Simulation summary

## gaseous TiCl3(OPh)⁻, doublet, anion of: trichloro(phenoxo)titanium
ωB97X-D3(BJ) results
ZPE correction: 2.674 eV

## gaseous FeCl, name: iron monochloride
ωB97X-D3(BJ) results
remark: a ground state's spin is unsure
ZPE correction: 0.025 eV
harmonic frequency ω$_{e}$: 402 cm^-1

## gaseous HfI4⁻, doublet, anion of: hafnium tetraiodide
ωB97X-D3(BJ) results
ZPE correction: 0.059 eV
ω$_{min}$ (harmonic): 23 cm^-1
highest normal-mode frequency (harmonic): 201 cm^-1

## gaseous ZnEt2(AsH3), name: (arsine)diethylzinc
ωB97X-D3(BJ) results
ZPE correction: 4.168 eV

## gaseous AlMe2(NHtBu), name: (tert-butylamido)dimethylaluminium
ωB97X-D3(BJ) results
ZPE correction: 5.743 eV

## gaseous Ga(NEt2)3⁻, doublet, anion of: tris(diethylamido)gallium
ωB97X-D3(BJ) results
ZPE correction: 11.312 eV

## gaseous Pd(CO)4⁺, doublet, cation of: tetracarbonylpalladium
ωB97X-D3(BJ) results
ZPE correction: 0.782 eV

## gaseous n-C6H14, name: hexane
ωB97X-D3(BJ) results
ZPE correction: 5.180 eV